{"formula": "calcium zirconium selenide (CaZrSe2)", "sg": "P6_3/mmc, no. 194", "xc": "evGW0@r2SCAN", "calculated VBM–CBM gap [eV]": 0.4}
{"formula": "intermetallic MoRh2", "sg": "Immm, no. 71", "xc": "DFT (LDA)", "near-Fermi-level density of states (DOS, window half-width ≈ 0.2 eV) [states/eV per atom]": 1.087, "average Fermi velocity [10⁵ m/s]": 3.831}
{"formula": "Mg2CdNi3Zn2", "sg": "Immm", "case": "on the lattice of Mg2CdPd3Zn2", "xc": "hybrid DFT (HSE06)", "wavenumber of the lowest-lying optical phonon at the Brillouin zone centre (negative if imaginary) [cm^-1]": 68.78}
{"formula": "molybdenum chloride (MoCl6)", "sg": "P-31m, no. 162", "case": "under 1 GPa pressure", "xc": "DFT (LDA)", "wavenumber of the lowest-lying optical phonon at the Brillouin zone centre (negative if imaginary) [cm^-1]": 89.41}
{"formula": "bismuth gallium fluoride (BiGaF6)", "sg": "R-3, no. 148", "case": "(11-20) in-plane biaxial strain of +1%", "xc": "PET-OMAD-S (machine-learned potential)", "wavenumber of the lowest-lying optical phonon at the Brillouin zone centre (negative if imaginary) [cm^-1]": 87.59}
{"formula": "Cd5SeTe4", "sg": "I-4", "xc": "DFT-PBEsol", "remark": "without LO-TO splitting", "top zone-centre optical mode [cm^-1]": 174}
{"formula": "Ge3N2O3", "sg": "Cmcm, no. 63", "xc": "Hartree-Fock+SOC", "remark": "doubtful: it relaxed to a cell whose proportions differ from the given one's by over 8%", "bulk modulus B [GPa]": 229}
{"formula": "yttrium bismuth oxide (Y6BiO12)", "sg": "R-3, no. 148", "xc": "vdW-DF3-opt1", "near-Fermi-level density of states (DOS, window half-width ≈ 0.4 eV) [states/eV per atom]": 0.577}